DFT results

| compound | space group | system | method | remark | ΔE_sub [eV] |
|---|---|---|---|---|---|
| MgZn3Se2Te2 | #156 | Al substitutional on Zn (next to 1 Se and 3 Te), substitution level 1/12 | HSE06 | doubtful: it includes the strain energy of another functional's geometry | 1.3 |
| MgAg2GeS4 | #31 | Sn substitutional on Ge, substitution level 1/4 | LDA | doubtful: it includes the strain energy of another functional's geometry | 0.0 |
| YScIn6 | #123 | Pb substitutional on In (next to 8 In and 4 Y), substitution level 1/24 | LDA | doubtful: it includes the strain energy of another functional's geometry | 0.2 |
| Na2H4NiSe2O10 | #2 | Te substitutional on Se, substitution level 1/4 | r²SCAN | doubtful: the cell isn't fully relaxed | -0.1 |
| orthorhombic CuGeO3 | Pmma | Sb substituting for Cu, 1 in 8 | rVV10 | not the ground state | -0.6 |
| Ba2HgSbBi | #36 | Ge substitutional on Sb, substitution level 1/6 | r2SCAN+rVV10 | doubtful: it includes the strain energy of another functional's geometry | 1.5 |
| Sc4CNSe2 | #10 | Ti substitutional on Sc (next to 2 C and 1 N), substitution level 1/16 | PET-OMat-S (machine-learned potential) | - | 0.7 |
| CaNi4B | #191 | Al substitutional on B, substitution level 1/6 | HSE06 | doubtful: it includes the strain energy of another functional's geometry | 1.1 |
| CuAl5 | P4/mmm | Si substituting for Al (site 1 of 3), 1 in 20 | PBEsol | - | 0.3 |
| Ga8P2As5Sb | #6 | Al substitutional on Ga (site 5 of 8), substitution level 1/16 | r²SCAN | - | -0.3 |
| Ba2InGaO5 | #46 | Cd substitutional on Ga, substitution level 1/4 | vdW-DF2 | doubtful: it includes the strain energy of another functional's geometry | 3.4 |
| Zr4Ti3N7 | #2 | Mo substitutional on Ti (site 2 of 2), substitution level 1/6 | PBEsol | - | 2.8 |
| Hf2Ge | #140 | Au substitutional on Ge, substitution level 1/8 | LDA | doubtful: it includes the strain energy of another functional's geometry | 1.5 |
| IrRhZnAl | #216 | Ni substitutional on Rh, substitution level 1/8 | HSE06 | doubtful | 0.9 |
| Y2ZnO4 | #12 | Bi substitutional on Y (site 2 of 2), substitution level 1/8 | PET-OMat-S (machine-learned potential) | - | 6.3 |
| Ti2Ni3Si4 | #14 | Zr substitutional on Ti, substitution level 1/8 | SevenNet-l3i5 (machine-learned potential) | - | -0.4 |
| rhombohedral Ba2BiTaO6 | - | La substitutional on Ba, substitution level 1/8 | LDA | doubtful: it includes the strain energy of another functional's geometry | 0.4 |
| ZrAu2Al | #225 | Hf substitutional on Zr, substitution level 1/8 | LDA | doubtful: it includes the strain energy of another functional's geometry | 0.1 |
| ZnAl2Te4 | #111 | In substitutional on Al, substitution level 1/8 | vdW-DF2 | - | 0.7 |
| CoPdGe2Si2 | #160 | Al substitutional on Si (4-fold site), substitution level 1/8 | r²SCAN | - | -0.8 |
| Zr2WMoS8 | #6 | Ta substitutional on Zr (site 2 of 2), substitution level 1/8 | rVV10 | - | 0.6 |
| Y3AlC3 | #51 | O substitutional on C (next to 1 Al), substitution level 1/12 | LDA | doubtful: it includes the strain energy of another functional's geometry | -5.2 |
| UO2F2 | - | Se substitutional on F in a sheet, substitution level 1/14 | PBEsol | - | 5.8 |
| keatite (SiO2) | #96 | B substitutional on Si (site 1 of 2), substitution level 1/12 | HSE06 | doubtful: it includes the strain energy of another functional's geometry | 4.8 |
| zeta-Fe2N-type W2C | - | Mo substitutional on W, substitution level 1/16 | r2SCAN+rVV10 | - | -0.2 |
| scheelite-type LiBiF4 | - | Cl substitutional on F, substitution level 1/16 | PBEsol | - | 2.4 |
| A15 V3Au | Pm-3n | Ti substituting for Au, 1 in 8 | r²SCAN | - | -0.2 |
| monoclinic InVO4 | C2/m | Nb substituting for In (site 2 of 2), 1 in 4 | PBEsol | - | -2.0 |
| rhombohedral BaCN2 | - | Ca substitutional on Ba, substitution level 1/12 | r²SCAN | - | 0.0 |
| beta1-Cu3Al | Fm-3m | Pd substituting for Al, 1 in 8 | PET-OMat-S (machine-learned potential) | - | 0.6 |
| Ta2Al | I41/amd | Ti substituting for Ta (next to 6 Al and 6 Ta), 1 in 16 | r2SCAN+SOC | doubtful: it includes the strain energy of another functional's geometry | -0.3 |
| 2H-NbS2 | #194 | Sr substitutional on Nb, substitution level 1/8 | rev-vdW-DF2 | doubtful: it includes the strain energy of another functional's geometry | 2.8 |